First-principles data

orthorhombic Ta3Ge4Si2 [C222, No. 21] was studied in DFT-HSE06 (remark: doubtful: it includes the strain energy of another functional's geometry), where its energy of formation equals -0.35 eV/atom. trigonal Rb2KCl3 [P-3m1, No. 164] was studied in r2SCAN+D3(BJ) (remark: doubtful: it includes the strain energy of another functional's geometry), where its energy of formation equals -2.29 eV/atom. Within DFT-PBEsol, hexagonal LiSnP [P6_3mc, No. 186] is found to have an energy of formation of -0.17 eV/atom. Within SevenNet-0 (machine-learned potential), tetragonal Sc3MoRu4 [P4/mmm, No. 123] is found to have an energy of formation of -0.48 eV/atom. Ag2CuAl [P4mm] was studied in PET-MAD-S 1.6 (machine-learned potential) (remark: doubtful: it relaxed to a cell whose proportions differ from the given one's by over 8%), where its energy of formation equals -0.04 eV/atom. orthorhombic TaRuAl [Cmcm, No. 63] was studied in r2SCAN+SOC, where its energy of formation equals -0.48 eV/atom. Within DFT-PBEsol, trigonal Ti3V3C2N4 [P3m1, No. 156] is found to have an energy of formation of -1.29 eV/atom. Within DFT-r2SCAN, tetragonal K2CdGeSe4 [I-4, No. 82] is found to have an energy of formation of -0.94 eV/atom. tetragonal HfTiTaPd [P4mm, No. 99] was studied in DFT-PBEsol, where its energy of formation equals -0.33 eV/atom. tetragonal Cs5AgBr4 [I4/mmm, No. 139] was studied in PET-MAD-S 1.6 (machine-learned potential), where its energy of formation equals -1.67 eV/atom. Mo3WS4Se4 [P1] was studied in HSE06+D3(BJ), where its energy of formation equals -0.90 eV/atom. monoclinic AlGa2P2Sb [Cm, No. 8] was studied in LAK (remark: doubtful: it includes the strain energy of another functional's geometry), where its energy of formation equals -0.46 eV/atom. Mn2FePb [P4/mmm] was studied in DFT-HSE06 (remark: doubtful), where its energy of formation equals 0.13 eV/atom. CsTaF6 [Fm-3m] was studied in PBEsol+D3(BJ)-ATM, where its energy of formation equals -3.24 eV/atom. hexagonal Mo4ZnAlC2 [P-6m2, No. 187] was studied in DFT-PBEsol, where its energy of formation equals -0.14 eV/atom. monoclinic ZnMoO4 [C2/c, No. 15] was studied in DFT (LDA) (remark: doubtful: it includes the strain energy of another functional's geometry), where its energy of formation equals -2.07 eV/atom. Experimentally, ZnMoO4 (P-1) has a formation enthalpy of -1139.7 kJ/mol.